Calculated properties

Crystal & Symmetry & Functional & Bulk/shear modulus ratio & Longitudinal sound velocity [km s⁻¹] & Transverse elastic wave velocity v_t [km s⁻¹] & Average sound velocity [km s⁻¹] & Debye temperature (Θ_D) [K] & κ_L,min [W/(m K)] \\
\hline
LiWCl6 & P1 & r²SCAN+U+rVV10 & 1.59 & 2.75 & 1.61 & 1.78 & 186 & 0.41 \\